Simulation summary

SevenNet-0 (machine-learned potential) run on Al2GaInN4 in P3m1 finished: formation energy from the elements = -0.8 eV atom⁻¹
DFT-PBE run on TeSe2 in P4_32_12, (110) plane strained biaxially by +1% finished: V/N = 33 Å³/atom